Calculations on Fm-3m LiI(100) on P63mc CdSe(10-10) with r2SCAN+rVV10 with HSE06 band edges yield a band offset VBM(LiI) − VBM(CdSe) of -0.521 eV and a band offset CBM(LiI) − CBM(CdSe) of 2.99 eV.

With r2SCAN+rVV10 with HSE06 band edges, we obtain for IrF3(01-12) with a hexagonal MoS2(0001) overlayer a band offset VBM(MoS2) − VBM(IrF3) of 1.40 eV and a band offset CBM(MoS2) − CBM(IrF3) of -0.382 eV.

Calculations on CsO(010) with a BaMg2Bi2(0001) overlayer, lattice match 2 with r2SCAN+rVV10 with HSE06 band edges yield a band offset VBM(BaMg2Bi2) − VBM(CsO) of 1.73 eV and a band offset CBM(BaMg2Bi2) − CBM(CsO) of -0.931 eV.

With r2SCAN+rVV10 with HSE06 band edges, we obtain for R-3 MgPSe3(0001) on P63/mmc MoTe2(0001) a band offset VBM(MgPSe3) − VBM(MoTe2) of -1.43 eV and a band offset CBM(MgPSe3) − CBM(MoTe2) of 0.366 eV.

With r2SCAN+rVV10 with HSE06 band edges, we obtain for Fm-3m GeTe(111) on R3m MoS2(0001) a band offset VBM(GeTe) − VBM(MoS2) of 1.11 eV and a band offset CBM(GeTe) − CBM(MoS2) of -0.0212 eV.

Calculations on Pnma CaTiO3(010) on Fm-3m NaCl(100) with r2SCAN+rVV10 with HSE06 band edges yield a band offset VBM(CaTiO3) − VBM(NaCl) of 0.248 eV and a band offset CBM(CaTiO3) − CBM(NaCl) of -2.51 eV.

Calculations on InS(100) with a ScPtSb(110) overlayer with r2SCAN+rVV10 with HSE06 band edges yield a band offset VBM(ScPtSb) − VBM(InS) of 2.13 eV and a band offset CBM(ScPtSb) − CBM(InS) of 1.02 eV.

With r2SCAN+rVV10 with HSE06 band edges, we obtain for SiO2(100) [P41212] with a SiGe(110) overlayer a band offset VBM(SiGe) − VBM(SiO2) of 3.84 eV and a band offset CBM(SiGe) − CBM(SiO2) of -2.71 eV.